Formula	System	Method	Remark	Result
a-Ga-Zn-O (cation ratio Ga:Zn = 1:2)	O atom (bonded to 4 Zn; 3.22 Å from the defect) at an O vacancy holding one H (charge +1; as H on metal; the missing O was bonded to 1 Ga and 3 Zn; nearest metals Zn at 1.7 Å, Zn at 2.3 Å, Zn at 2.5 Å, Zn at 2.6 Å and Ga at 3.3 Å)	LAK on r2SCAN geometries	such values missed their lab check; a learned potential made the glass; includes a lasting rearrangement of the glass	quadrupole coupling C_Q of ¹⁷O -2.08 MHz
amorphous InGaZnO4 (cooled at 270 K/ps)	O atom (bonded to 1 In, 1 Ga and 1 Zn; 3.74 Å from the defect) at interstitial H (charge +1; as a hydroxyl; nearest metals Zn at 2.6 Å, In at 2.6 Å, In at 2.7 Å, Zn at 2.9 Å and Ga at 3.2 Å)	r²SCAN	such values missed their lab check; a learned potential made the glass; includes a lasting rearrangement of the glass	quadrupole coupling C_Q of ¹⁷O 4.61 MHz; field-gradient asymmetry η 0.47
amorphous In-Ga-Zn oxide (In:Ga:Zn = 1:4:1)	O atom (bonded to 1 In and 2 Ga; 3.86 Å from the defect) at interstitial H (charge +1; as a hydroxyl; nearest metals Ga at 2.4 Å, Ga at 2.4 Å, Ga at 2.7 Å, In at 3.1 Å and Ga at 3.1 Å)	HSE06 on r2SCAN geometries	such values missed their lab check; a learned potential made the glass	quadrupole coupling C_Q of ¹⁷O 5.12 MHz
amorphous InGaZnO_x (In/Ga/Zn molar ratio 10/1/1)	O atom (bonded to 3 In; 3.09 Å from the defect) at an O vacancy with one H 2.6 Å away (charge -1; as H on metal; the missing O was bonded to 3 In; the metals nearest to the vacant site are In at 1.9 Å, In at 2.2 Å, In at 2.3 Å, In at 2.9 Å and Zn at 3.2 Å)	HSE06 on r2SCAN geometries	such values missed their lab check; a learned potential made the glass; it may ionize in a larger cell; metals trap two of the electrons, and in HSE06 such forms are almost never as stable as charge +1	quadrupole coupling C_Q of ¹⁷O 2.39 MHz
a-In-Ga-O (cation ratio In:Ga = 1:2)	O atom (bonded to 2 In and 1 Ga; 1.65 Å from the defect) at interstitial H (charge +1; as a hydroxyl; nearest metals Ga at 2.3 Å, Ga at 2.4 Å, In at 2.5 Å, Ga at 3.0 Å and In at 3.0 Å)	HSE06 on r2SCAN geometries	such values missed their lab check; a learned potential made the glass	quadrupole coupling C_Q of ¹⁷O -3.85 MHz
a-In-Ga-O (cation ratio In:Ga = 3:1)	O atom (bonded to 3 In and 1 Ga at 1.93 to 2.29 Å), defect-free, quenched sample 5	r²SCAN	such values missed their lab check; a learned potential made the glass	quadrupole coupling C_Q of ¹⁷O 1.76 MHz; field-gradient asymmetry η 0.27
amorphous In-Ga-Zn oxide (In:Ga:Zn = 1:3:6)	O atom (bonded to 1 In, 1 Ga and 2 Zn; 2.89 Å from the defect) at an O vacancy with one H 2.3 Å away (charge -1; as H on metal; the missing O was bonded to 1 Ga and 3 Zn; the metals nearest to the vacant site are Ga at 1.5 Å, Zn at 1.7 Å, Zn at 1.7 Å, Zn at 2.6 Å and In at 3.4 Å)	LAK on r2SCAN geometries	such values missed their lab check; a learned potential made the glass; metals trap two of the electrons, and in HSE06 such forms are almost never as stable as charge +1	quadrupole coupling C_Q of ¹⁷O 2.31 MHz
a-In-Ga-O (cation ratio In:Ga = 1:5)	O atom (neighbours Ga at 1.88 Å (which has 4 O), Ga at 1.90 Å (4 O), Ga at 1.93 Å (4 O); 3.81 Å from the defect) at an O vacancy (charge +2; the missing O was bonded to 3 Ga; nearest metals Ga at 1.7 Å, Ga at 2.1 Å, Ga at 2.2 Å, Ga at 2.5 Å and Ga at 3.3 Å)	r²SCAN	such values missed their lab check; a learned potential made the glass	quadrupole coupling C_Q of ¹⁷O 4.65 MHz; field-gradient asymmetry η 0.32